Calculated properties

compound, space group, functional, density of states within about 0.4 eV of the Fermi energy [states/eV per atom]
Ta5Si3N, P63/mcm, r2SCAN+SOC, 0.351
Mo3TiSe2Te6, P3m1, DFT-r2SCAN, 0.231
AuBa, Pnma, DFT-r2SCAN, 0.645
Cu2ZnAlTe4, I-42m, DFT-HSE06, 0.396